Computed values

Compound & System & Theory & Remark & Result \\
\hline
SiH$_{3}$OC(CH$_{3}$)(CHC(CH$_{3}$)(O))* → acac* + SiH$_{3}$* on Rh(111) & acac: acetylacetonate & optB88-vdW//rev-vdW-DF2 & the same calculation in rev-vdW-DF2 missed its lab check; a lower, chelated state may have been missed; the barrier may be far too high, as the path may not begin at the reactant's lowest pose; it probably has a faster way to split; no saddle was found on the path; a reactant or product has no intact minimum; further bonds break past the saddle & energy of the highest point on the proposed path relative to the adsorbed reactant 0.82 eV \\
the reaction SiI2CH2CHCH2* → SiICH2CHCH2* + I* on Si-terminated MnP-type RhSi(011) (axes b < a < c) & - & RPBE//rev-vdW-DF2 & no saddle, as the path falls straight to the products & energy of the highest point on the proposed path relative to the adsorbed reactant 0.27 eV \\
the reaction Al(CH3)2Cl* → Al(CH3)2* + Cl* on Mo(321) & - & rev-vdW-DF2 & this method missed its lab check; it probably has a faster way to split; no saddle, as the path falls straight to the products; the top lies below the separated reactants or products & energy of the highest point on the proposed path relative to the adsorbed reactant -0.08 eV; E$_{max}$(proposed path) − E(gas-phase reactant) -2.83 eV \\
transformation of surface-bound Mo(NH$_{3}$)F into surface-bound Mo(NH$_{2}$)(HF) on the Mo/N-terminated (001) facet of β-phase Mo$_{2}$N & - & r²SCAN+rVV10//rev-vdW-DF2 & the same calculation in rev-vdW-DF2 missed its lab check; probably too high; no saddle, and the path may rise further & energy of the highest point on the proposed path relative to the adsorbed reactant 1.92 eV \\
loss of one H atom from adsorbed NbH$_{3}$ to the surface, forming NbH$_{2}$* and H*, on Si-terminated NbSi$_{2}$(10$\bar{1}$2) & - & r²SCAN+rVV10//rev-vdW-DF2 & the same calculation in rev-vdW-DF2 missed its lab check; the surface itself rearranges; no saddle, and the path may rise further & energy of the highest point on the proposed path relative to the adsorbed reactant 0.10 eV \\
Al(CH$_{3}$)$_{2}$Cl$_{2}$* dissociation to Al(CH$_{3}$)$_{2}$Cl* + Cl* on the RhAl(110) surface exposing both Al and Rh & - & optB88-vdW//rev-vdW-DF2 & the same calculation in rev-vdW-DF2 missed its lab check; no saddle was found on the path & energy of the highest point on the proposed path relative to the adsorbed reactant 0.30 eV \\
reaction Ti(N(CH3)2)(Cp)* → Ti(N(CH3)2)* + (Cp)* on Si-terminated C54-TiSi2(111) & - & RPBE//rev-vdW-DF2 & no saddle, and the path may rise further & energy of the highest point on the proposed path relative to the adsorbed reactant 1.79 eV \\
reaction Ru(chd)(CO)3* → Ru(chd)(CO)2* + CO* on Ru(0001) precovered with 10.1 H per nm² & 1.59 nm² cell, chd: 1,3-cyclohexadiene & r²SCAN+rVV10//rev-vdW-DF2 & the same calculation in rev-vdW-DF2 missed its lab check on clean surfaces' barriers; the search may have missed a lower arrangement of the layer; no saddle was found on the path & energy of the highest point on the proposed path relative to the adsorbed reactant 0.11 eV; E$_{max}$(proposed path) − E(gas-phase reactant) -3.62 eV; ΔE$_{max}$ of the proposed path (covered − clean surface, gas-phase reference) 0.55 eV \\
the reaction Ir(C2H4)2(Cp)* → Ir(cyclo[CCHCHCHCH])(C2H4)2* + H* on Ir(211) & - & r²SCAN+rVV10//rev-vdW-DF2 & the same calculation in rev-vdW-DF2 missed its lab check; it probably has a faster way to split; no saddle was found on the path & energy of the highest point on the proposed path relative to the adsorbed reactant 0.52 eV; E$_{max}$(proposed path) − E(gas-phase reactant) -3.76 eV \\
reaction Al(EtCp)(CH3)2* → Al(CH3)2* + (EtCp)* on Al/Ni-terminated NiAl(110) & - & optB88-vdW//rev-vdW-DF2 & the same calculation in rev-vdW-DF2 missed its lab check; no saddle was found on the path & energy of the highest point on the proposed path relative to the adsorbed reactant 0.00 eV; E$_{max}$(proposed path) − E(gas-phase reactant) -1.11 eV \\
reaction Al(CH3CH(CH2)CH3)(Cp)* → Al(CH3CH(CH2)CH3)* + (Cp)* on Al-terminated θ-CuAl2(001) & - & rev-vdW-DF2 & this method missed its lab check; a bond is so stretched that an adsorbate may be little more than its pieces; the path may not begin at the reactant's pose; no saddle was found on the path & energy of the highest point on the proposed path relative to the adsorbed reactant 0.00 eV \\
reaction Al(CH3CH(CH2)CH3)2(acac)* → Al(CH3CH(CH2)CH3)2* + acac* on Al-terminated RuAl(100) & acac: acetylacetonate & RPBE//rev-vdW-DF2 & a lower path, on which other bonds change too, may exist; a much lower path may exist; no saddle, and the path may rise further & energy of the highest point on the proposed path relative to the adsorbed reactant 2.24 eV; E$_{max}$(proposed path) − E(gas-phase reactant) 1.55 eV \\
Al–ligand bond scission on Al-terminated Al$_{3}$Ti(110) (Al(CH$_{3}$CH(CH$_{2}$)CH$_{3}$)F$_{2}$* → AlF$_{2}$* + CH$_{3}$CH(CH$_{2}$)CH$_{3}$*) & - & optB88-vdW//rev-vdW-DF2 & the same calculation in rev-vdW-DF2 missed its lab check; an earlier saddle may be higher; no saddle was found on the path; the top lies below the separated reactants or products & energy of the highest point on the proposed path relative to the adsorbed reactant 0.53 eV; E$_{max}$(proposed path) − E(gas-phase reactant) -1.51 eV \\
reaction (Cp)* → cyclo[CCHCHCHCH]* + H* on Si-terminated PtSi(011) (axes b < a < c) & - & rev-vdW-DF2 & this method missed its lab check; no saddle, as the path falls straight to the products & energy of the highest point on the proposed path relative to the adsorbed reactant 1.38 eV \\
reaction cyclo[CH(SiI2)CHCHCHCH]* → cyclo[CH(SiI)CHCHCHCH]* + I* on Si-terminated hexagonal MoSi2(10-11) & - & rev-vdW-DF2 & this method missed its lab check; the surface itself rearranges; no saddle, as the path falls straight to the products & energy of the highest point on the proposed path relative to the adsorbed reactant 0.36 eV \\
the reaction Mo(CO)4* → Mo(CO)3* + CO* on Si-terminated Mo3Si(110) & - & RPBE//rev-vdW-DF2 & no saddle, as the path falls straight to the products & energy of the highest point on the proposed path relative to the adsorbed reactant 0.54 eV \\
the reaction Ir(PF3)* → Ir* + PF3* on Al/Ir-terminated IrAl(110) & - & RPBE//rev-vdW-DF2 & no saddle, as the path falls straight to the products & energy of the highest point on the proposed path relative to the adsorbed reactant 1.23 eV \\
TaN(10$\bar{1}$1) surface reaction TaNCl$_{2}$* → TaNCl* + Cl* (ε phase, N-terminated slab) & - & r²SCAN+rVV10//rev-vdW-DF2 & the same calculation in rev-vdW-DF2 missed its lab check; no saddle, as the path falls straight to the products & energy of the highest point on the proposed path relative to the adsorbed reactant 0.42 eV \\
reaction SiBr2N(CH3)2* → SiBrN(CH3)2* + Br* on Si-terminated ZrSi2(021) (axes c < a < b) & - & RPBE//rev-vdW-DF2 & no saddle, as the path falls straight to the products & energy of the highest point on the proposed path relative to the adsorbed reactant 0.17 eV \\
loss of one Cl atom from adsorbed AlHCl to the surface, forming AlH* and Cl*, on Al-terminated Al$_{3}$Ta(110) & - & rev-vdW-DF2 & this method missed its lab check; no saddle was found on the path; the top lies below the separated reactants or products & energy of the highest point on the proposed path relative to the adsorbed reactant 0.42 eV \\
the reaction SiICH2CHCH2* → CH2CHCH2* + SiI* on Si-terminated NiSi2(111) & - & optB88-vdW//rev-vdW-DF2 & the same calculation in rev-vdW-DF2 missed its lab check; no saddle, as the path falls straight to the products & energy of the highest point on the proposed path relative to the adsorbed reactant 0.65 eV \\
SiClI$_{2}$_ad → SiClI_ad + I_ad on δ-Ni$_{2}$Si (100) (Ni-terminated, axes b < a < c) & - & rev-vdW-DF2 & this method missed its lab check; a bond is so stretched that an adsorbate may be little more than its pieces; the path may not begin at the reactant's pose; no saddle was found on the path & energy of the highest point on the proposed path relative to the adsorbed reactant 0.07 eV \\
reaction Al(iPr-amd)(CH3)* → Al(iPr-amd)* + CH3* on Al/Co-terminated CoAl(110) & iPr-amd: N,N'-diisopropylacetamidinate & RPBE//rev-vdW-DF2 & no saddle, as the path falls straight to the products; the top lies below the separated reactants or products & energy of the highest point on the proposed path relative to the adsorbed reactant -0.12 eV \\
SiClF$_{2}$* dissociation to SiClF* + F* on the CoSi(100) surface exposing both Co and Si & - & optB88-vdW//rev-vdW-DF2 & the same calculation in rev-vdW-DF2 missed its lab check; no saddle was found on the path; the top lies below the separated reactants or products & energy of the highest point on the proposed path relative to the adsorbed reactant 0.50 eV \\